DFT results

According to DFT-PBEsol, Th2RuPdPb (space group Pmc2_1) has a volume of 23 Å³ per atom.
According to DFT-r2SCAN, Li2Mg3S4 (space group R-3m) has a net moment of 0.0 μB per atom.
At the DFT-HSE06 level, lithium hexafluorostannate (Li2SnF6) (space group P-31m) shows a theoretical band gap of 7.9 eV.
At the PBE0 level, Cd(HF)(AsF6)2 (space group P2_1/c) shows a net moment of 0.0 μB per atom.
According to VASP (HSE06 single points, Freysoldt), HfO2:Sn (2 nm, uncomplexed Sn) on SiO2 (1.6 nm) has a binding energy of 0.000 eV, a log10 of the threshold drift in mV of -0.666, a log10 of the gate leakage in A/cm² of -4.15 and a log10 of the telegraph noise in µV of 1.95.
According to our DFT code (PBE), HfN on 2.6 nm HfO2 and 0.5 nm SiO2, oxygen plane with 3 N, second plane with 3 C and 1 vacant has a threshold voltage of -0.248 V, a log10 of the gate leakage of -3.67 A/cm², an effective work function of 3.96 eV and a work of separation of 7.04 J/m².
According to DFT-PBE, BaCaSi (space group Pnma) has a volume of 33 Å³ per atom.
According to RPBE, the (111) surface of Mg2Zn11 (space group Pm-3) (remark: relaxed again to a volume 9% larger than its try's) has an adsorption energy of H by RPBE of 0.13 eV, an adsorption energy of CO by RPBE of -0.24 eV and an adsorption energy of H less that of CO by RPBE of 0.37 eV.
According to r2SCAN+rVV10, MnBrF (space group Pmmn) has a largest atomic moment of 4.14 μB, a magnetisation of 0.00 T and a lead of parallel spins over the best other order of -31 meV per magnetic atom.
According to DFT-r2SCAN, ZrPdP (space group Pnma) has a volume of 16 Å³ per atom.
According to DFT-PBE, SrAgSn (space group Pnma) has an energy of formation of -0.5 eV per atom.
According to DFT-HSE06, CdInBr3 (space group Pnma) has a net moment of 0.0 μB per atom.
According to DFT-PBE, the (20-21) surface of NiAs-type IrSn (space group P63/mmc) has a surface energy of 1.4 J/m².
According to r2SCAN+rVV10, Cs2NbVO6 (space group P2_1/m) has an energy of formation of -2.6 eV per atom.
According to DFT-r2SCAN, Fe2AsP (space group P2_1/m) has a density of 7.15 g/cm³, an energy above competing phases of 31 meV/atom, a cohesive energy of 4.15 eV/atom and a states at Fermi level of 0.10 per eV per atom.
At the optB86b-vdW level, Dy2CBr2 (space group R-3m) shows a barrier to sliding of 1.10 meV/Å².